Simulation summary

At the RPBE//r²SCAN+rVV10 level, the (110) face of W carrying half a monolayer of O adatoms in threefold hollows with 2×1 periodicity, following adsorptive uptake of 10.6 F per nm² (1.13 nm² cell) (remark: a rebuilt layer, which a real surface needn't reach; r2SCAN+rVV10 missed its lab check on level shifts) shows a work function of 5.75 eV and a work-function difference, modified minus unmodified surface of 0.91 eV.
According to PBEsol + harmonic transition-state theory on rescaled r²SCAN geometries and vibrations, P migration by the interstitial mechanism in PtAl2 [Fm-3m] (at rest P takes a site of Pt and pushes that atom out) (remark: not checked against measurements; the lowest interstitial has a host atom off its site, which may take a high barrier to reach; in the undisturbed crystal it would dissolve less, bind to vacancies much more strongly and perhaps move faster; reaching this path from the most stable site may cost more) has a log10 diffusivity (m²/s, T = 100 °C) of -35.3, a log10 diffusivity (m²/s, T = 400 °C) of -22.5, a log10 diffusivity (m²/s, T = 800 °C) of -16.5, a diffusion Ea (local Arrhenius slope, 400 °C) of 2.13 eV and a log10 of the diffusion pre-exponential factor D0 (m²/s) at 400 °C of -6.5.
According to DFT-PBEsol, S diffusion along the coherent interface of Ir(111) with Ru(0001) (matched at 1:1 surface cells, rotated by 0°, Ru strained by 0.5% and 0.5%) (remark: the same calculation in r2SCAN missed its lab check; an idealized interface) has an Arrhenius activation energy for diffusion along [-101], including any point-defect formation term of 3.07 eV, an Arrhenius activation energy for diffusion along [1-21], including any point-defect formation term of 3.07 eV, an activation energy in the easiest direction minus the bulk value of 0.05 eV and a segregation-corrected activation energy difference, Qgb + E_seg − Q_bulk (easiest direction) of -0.19 eV.
According to LAK on r²SCAN geometries, an In atom (bonded to 5 O and 1 H; to 6 O without the defect; 2.10 Å from the defect) at interstitial H (charge -1; as H on metal; nearest metals Ga at 1.7 Å, In at 2.1 Å, In at 2.1 Å, In at 2.9 Å and Ga at 3.2 Å) in amorphous oxide with a metal composition of In:Ga:Zn = 3:2:1 (remark: such values missed their lab check, which had only other elements; a learned potential made the glass; usually not the lowest form at this charge) has a ¹¹⁵In nuclear quadrupole coupling constant (C_Q) of 220 MHz.
According to HSE06 on r²SCAN geometries, a Ga atom (bonded to 5 O; 3.63 Å from the defect) at interstitial H (charge -1; as a hydroxyl; nearest metals Ga at 2.4 Å, Zn at 2.6 Å, In at 2.8 Å, Ga at 3.0 Å and Ga at 3.1 Å) in amorphous In-Ga-Zn oxide (In:Ga:Zn = 2:3:1) (remark: such values missed their lab check; a learned potential made the glass; metals trap two of the electrons, and in HSE06 such forms are almost never as stable as charge +1; includes a lasting rearrangement of the glass; the sign means little, as η is near 1) has a C_Q(⁷¹Ga) of -25.8 MHz.
At the r²SCAN+rVV10 on r²SCAN geometries level, the recoil ejection of ZnF from the surface of reconstructed amorphous InGaZnO4 with OH, plus 5.2 HF per nm² (kick along the outward normal to the group ZnF as a whole with ligands that it shared with its neighbours, which has 3 Zn-O, 1 Zn-F and 1 F-Zn bonds to the surface and whose Zn lies 3.80 Å below the highest atom, 1.16 nm² cell at 0 K) (remark: not checked against measurements; a learned potential made the glass) shows a rigid separation energy of neutral ZnF from the surface (no atoms relaxed) of 8.84 eV.
At the ωB97M-V//r²SCAN+rVV10 level, bare 4H-SiC(11-20) with adsorbed HBr (coverage 0.93 per nm², reacted: split into Br (on Si) and H (on C), 1 Br-H bond opened) (remark: the same calculation in r2SCAN+rVV10 missed its lab check; other products may be lower) shows a reactive adsorption energy E_ads vs. gas-phase adsorbate (more negative = stronger binding) of -3.29 eV.
At the DFT-PBEsol level, layered hexagonal phase of AlN containing indium at 4.17% and lanthanum at 4.17% of the cation sites, constrained to stay flat (stress-free, one quasi-random Al44In2La2N48 cell) (remark: not checked against measurements) shows a lattice constant a of 3.358 Å and a lattice constant c of 4.280 Å.
According to rev-vdW-DF2//r²SCAN+rVV10, the etch step (*N)2(*NH)SiF + HF(g) → (*N)(*NH)SiF2 + *NH (HF breaking the Si-N back bond (to *N)) on a-Si3N4 surface model with 4.3 NH2 sites and 4.3 NH sites per nm² (at the Si that starts bonded to F at 1.61, N at 1.70, N at 1.78 and N at 1.82 Å, whose 1.78 Å bond breaks, 1.16 nm² cell) (remark: not checked against measurements; its edge-sharing tetrahedra may be unusually reactive; one patch of a glass that a learned potential made; one site of one small amorphous model; the surface is metastable, as it has a lower form) has a reaction energy from separated reactants to product of -1.10 eV.
According to optB86b-vdW, a bilayer of MoSiGeN4 (N-Ge-N-Mo-N-Si-N from the bottom) on MoSiGeN4 (N-Si-N-Mo-N-Ge-N from the bottom) sliding from AbBcBbA BcCaCcB to AbBcBbA CaAbAaC stacking (sites lettered from the bottom, anions in capitals) (remark: not checked against measurements; this method probably binds layers somewhat too strongly) has an interlayer binding energy of 25.51 meV Å⁻², a sliding energy barrier of 12.75 meV per unit cell and a sliding barrier per area ΔE/A of 1.688 meV Å⁻².
According to r²SCAN molecular dynamics, the recoil ejection of HfF from the surface of reconstructed clean monoclinic HfO2(001) in which each replaced O then gave way to 2 F, at 5.7 per nm² (kick along the outward normal to the group HfF as a whole, which has 3 Hf-O and 3 Hf-F bonds to the surface and whose Hf lies 1.69 Å below the highest atom, 1.06 nm² cell at 0 K, one trajectory after a recoil of 12.41 eV) (remark: may be off, as the trajectory didn't conserve energy well) has a HfF4 exit angle relative to the normal as it clears the surface of 43 °, a lateral center-of-mass kinetic energy of HfF4 upon detachment from the surface of 0.60 eV, a kinetic energy of HfF4 in its center-of-mass frame as it clears the surface of 1.01 eV, a total kinetic energy of the slab atoms at the moment the HfF4 comes clear of 2.01 eV and a maximum atomic displacement in the slab as the HfF4 clears the surface of 1.68 Å.
According to DFT-r2SCAN, dissolved Sc in RuAl [Pm-3m] (rich limits set by the pure elements or spontaneous vacancies, ignoring other compounds) (remark: this method missed its lab check; this route is in doubt) has an equilibrium activation energy Q for diffusion via Ru vacancies in the Ru-rich limit, measured from its lowest-energy site of 5.12 eV, an activation energy for Al-vacancy-mediated diffusion at equilibrium under Ru-rich conditions, referenced to the most stable site of 5.68 eV, an activation energy for Ru-vacancy-mediated diffusion at equilibrium under Al-rich conditions, referenced to the most stable site of 2.39 eV and an equilibrium activation energy Q for diffusion via Al vacancies in the Al-rich limit, measured from its lowest-energy site of 8.64 eV.